| crystal | symmetry | case | theory | remark | result |
|---|---|---|---|---|---|
| Ti₄AlGeN₂ | P-6m2 | - | HISS | - | electronic DOS in a window of about ±0.2 eV centered on the Fermi energy 0.330 states/eV per atom |
| HfPt₃Pd₄(010) slab | Immm | slab thickness = 6.0 Å | DFT-r2SCAN | - | electronic DOS in a window of about ±0.2 eV centered on the Fermi energy 0.894 states/eV per atom |
| Sc₂AgGa₂(010) slab | C2/m | slab thickness = 4.2 Å | DFT-PBEsol | - | electronic DOS in a window of about ±0.2 eV centered on the Fermi energy 1.162 states/eV per atom |
| Sr₅AgZn₄(101) slab | P4/mmm | slab thickness = 14.9 Å | DFT-PBEsol | - | electronic DOS in a window of about ±0.2 eV centered on the Fermi energy 0.739 states/eV per atom |
| Pd₂NiAu(11-20) slab | R-3m | slab thickness = 6.9 Å | HSE12s | - | electronic DOS in a window of about ±0.2 eV centered on the Fermi energy 0.261 states/eV per atom; spin polarization near EF 2.13 %; largest atomic spin magnetic moment 1.627 Bohr magnetons |
| Hf₄MnFe₃(110) slab | P4/mmm | slab thickness = 6.6 Å | DFT-r2SCAN | - | electronic DOS in a window of about ±0.2 eV centered on the Fermi energy 0.830 states/eV per atom; spin polarization near EF -36.95 %; largest atomic spin magnetic moment 3.538 Bohr magnetons |
| Ti₃Te | Pm-3m | - | DFT-PBEsol | - | electronic DOS in a window of about ±0.2 eV centered on the Fermi energy 1.317 states/eV per atom |
| TlFeS2 | C2/m | - | mBEEF | not the ground state; doubtful | electronic DOS in a window of about ±0.2 eV centered on the Fermi energy 0.756 states/eV per atom |
| W₂MoSiC₄ | P3m1 | - | DFT (LDA) | - | electronic DOS in a window of about ±0.2 eV centered on the Fermi energy 0.500 states/eV per atom |
| TiNiSb | F-43m | (110) surface, 10.4 Å film | DFT-PBEsol | - | electronic DOS in a window of about ±0.2 eV centered on the Fermi energy 0.641 states/eV per atom |
| MgY₂Au | P4/mmm | - | mBEEF | - | electronic DOS in a window of about ±0.2 eV centered on the Fermi energy 0.713 states/eV per atom; average electron speed at the Fermi level 4.110 10⁵ m/s |
| TaAl(001) slab | I4₁/amd | slab thickness = 10.7 Å | r²SCAN+SOC | - | electronic DOS in a window of about ±0.2 eV centered on the Fermi energy 0.524 states/eV per atom |
| Ir₃Zn₂ | R-3m | - | DFT (LDA) | - | electronic DOS in a window of about ±0.2 eV centered on the Fermi energy 0.642 states/eV per atom |
| TaSn(001) slab | P2₁3 | slab thickness = 10.8 Å | r²SCAN+SOC | - | electronic DOS in a window of about ±0.2 eV centered on the Fermi energy 0.447 states/eV per atom |
| AgCu₅(100) slab | Cmmm | slab thickness = 10.9 Å | BEEF-vdW | - | electronic DOS in a window of about ±0.2 eV centered on the Fermi energy 0.288 states/eV per atom |
| Zr4PtCu | - | (100) film, about 10 Å thick | DFT-r2SCAN | - | electronic DOS in a window of about ±0.2 eV centered on the Fermi energy 1.084 states/eV per atom |
| MgZrNi2 | - | (110) film, about 9 Å thick, with In for the outermost Mg | DFT-PBEsol | - | electronic DOS in a window of about ±0.2 eV centered on the Fermi energy 0.689 states/eV per atom |
| PtPdSi | Amm2 | - | DFT-r2SCAN | - | electronic DOS in a window of about ±0.2 eV centered on the Fermi energy 0.204 states/eV per atom |
| BaY₃Ru(001) slab | Pmma | slab thickness = 6.6 Å | DFT-r2SCAN | - | electronic DOS in a window of about ±0.2 eV centered on the Fermi energy 1.313 states/eV per atom |
| AuInBi(11-20) slab | P6₃mc | slab thickness = 6.7 Å | DFT-HSE06 | doubtful | electronic DOS in a window of about ±0.2 eV centered on the Fermi energy 0.421 states/eV per atom |
| Ta₅Pd(110) slab | P4/mmm | slab thickness = 4.6 Å | DFT-HSE06 | - | electronic DOS in a window of about ±0.2 eV centered on the Fermi energy 0.781 states/eV per atom |
| Mn₂ZnC(10-10) slab | P6₃/mmc | slab thickness = 12.2 Å | DFT-PBEsol | - | electronic DOS in a window of about ±0.2 eV centered on the Fermi energy 0.657 states/eV per atom; spin polarization near EF 4.98 %; largest atomic spin magnetic moment 2.665 Bohr magnetons |
| RuPdAs | F-43m | (110) surface, 6.1 Å film | DFT (LDA) | - | electronic DOS in a window of about ±0.2 eV centered on the Fermi energy 0.995 states/eV per atom |
| HfPt₇(100) slab | I4/mmm | slab thickness = 9.9 Å | r²SCAN+SOC | - | electronic DOS in a window of about ±0.2 eV centered on the Fermi energy 0.855 states/eV per atom |
| LaPd₄Sn₆ | - | thin film exposing the (001) face, thickness t ≈ 10 Å (ordered-cell indices), Ge substitution at the outermost Sn sites | DFT-r2SCAN | doubtful | electronic DOS in a window of about ±0.2 eV centered on the Fermi energy 0.330 states/eV per atom |
| CaMg4Au2 | P42/mnm | (001) surface, 6.7 Å film | DFT-HSE06 | doubtful | electronic DOS in a window of about ±0.2 eV centered on the Fermi energy 0.431 states/eV per atom |
| Cu3In2 | P-3m1 | (0001) surface, 16.1 Å film | vdW-DF3-opt1 | - | electronic DOS in a window of about ±0.2 eV centered on the Fermi energy 0.361 states/eV per atom |
| Y₃PtGa₃Sn₂(10-10) slab | P-62m | slab thickness = 6.3 Å | optB88-vdW | doubtful | electronic DOS in a window of about ±0.2 eV centered on the Fermi energy 0.484 states/eV per atom |
| Zr₆NbRh₅(001) slab | Immm | slab thickness = 13.7 Å | r²SCAN+SOC | - | electronic DOS in a window of about ±0.2 eV centered on the Fermi energy 0.710 states/eV per atom |
| V₅Ge(010) slab | Cmmm | slab thickness = 18.4 Å | HSEsol+SOC | - | electronic DOS in a window of about ±0.2 eV centered on the Fermi energy 0.553 states/eV per atom |
| V₄Al₅(001) slab | I4/mmm | slab thickness = 7.1 Å | r²SCAN+rVV10 | - | electronic DOS in a window of about ±0.2 eV centered on the Fermi energy 0.694 states/eV per atom |
| CoAl₁₂(001) slab | Im-3 | slab thickness = 7.4 Å | optPBE-vdW | doubtful: the k-mesh, or the interpolation on it, may be too coarse | electronic DOS in a window of about ±0.2 eV centered on the Fermi energy 0.505 states/eV per atom |